Computed values

Task: estimate the r²SCAN+rVV10 result for a free-standing (110) film of 8 cation layers cut from monoclinic (P21/c) Hf0.5Zr0.5O2 (Hf and Zr in alternate planes, with 1 HF taken up on each face per 38 Å² cell) (remark: not checked against measurements; sensitive to the arrangement of H; the k-mesh can miss a band edge).
Answer: electron affinity Eea of the termination with the higher vacuum energy, using the bulk conduction band edge 3.42 eV and E_vac − E_CBM(bulk) at the face with the lower vacuum level 3.33 eV

Q: What does one-shot HSE06 on r²SCAN+rVV10 orbitals and geometries give for an unsupported (11-20)-oriented slab of 12 cation layers from the P-3m1 hexagonal polymorph of La2O3 (indexed on a 3.9 × 3.9 × 6.1 Å cell, bare) (remark: not checked against measurements; the k-mesh can miss a band edge)?
A: The electron affinity E_vac − EC (bulk EC, avg. of both faces) is -0.34 eV.

Task: estimate the r²SCAN+rVV10 result for an unsupported (101) slab of rutile GeO2 (space group P42/mnm) containing 6 cation layers (2×1 cell, with 6 H2O taken up on each face per 46 Å² cell) (remark: not checked against measurements; some molecules are loosely bound and turn easily; sensitive to the arrangement of H; the k-mesh can miss a band edge).
Answer: electron affinity E_vac − EC (bulk EC, avg. of both faces) 3.82 eV

Q: What does one-shot HSE06 on r²SCAN+rVV10 orbitals and geometries give for a freestanding (101)-oriented ZrO2 thin film 8 cation layers thick, cut from the ferroelectric orthorhombic Pca2_1 phase (polar axis c, with 1 × (O added as a peroxide) on each face per 37 Å² cell) (remark: not checked against measurements; it may have no barrier to the lower form; only metastable; the k-mesh can miss a band edge)?
A: The electron affinity of the P+ face measured from the bulk EC is 0.98 eV and the electron affinity from the bulk CBM at the negative polar surface is 3.85 eV.

Task: estimate the one-shot HSE06 on r²SCAN+rVV10 orbitals and geometries result for C2/m β-Ga2O3 as a free-standing (-201) film of 6 cation layers (indexed on a 12.2 × 3.0 × 5.8 Å cell, 2×1 cell, with 2 × (O added as a peroxide) on each face per 45 Å² cell) (remark: not checked against measurements; the k-mesh can miss a band edge).
Answer: electron affinity E_vac − EC (bulk EC, avg. of both faces) 6.50 eV

Task: estimate the r²SCAN+rVV10 result for a (0001)-cut slab of B4 (wurtzite, P63mc) GaN with 7 cationic layers and vacuum on both sides (2×2 cell, with 3 × (OH⁻ added on the positive face and H⁺ added on the negative face) per 35 Å² cell) (remark: not checked against measurements; sensitive to the arrangement of H; the k-mesh can miss a band edge).
Answer: electron affinity of the P+ face measured from the bulk EC 2.90 eV and electron affinity from the bulk CBM at the negative polar surface 1.94 eV

Task: estimate the one-shot HSE06 on r²SCAN+rVV10 orbitals and geometries result for an antipolar Pbca HfO2 (201) slab in vacuum (8 cation layers) (indexed on a 10.0 × 5.2 × 5.0 Å cell, with 6 H2O taken up on each face per 74 Å² cell) (remark: not checked against measurements; some molecules are loosely bound and turn easily; sensitive to the arrangement of H; the k-mesh can miss a band edge).
Answer: electron affinity E_vac − EC (bulk EC, avg. of both faces) 1.40 eV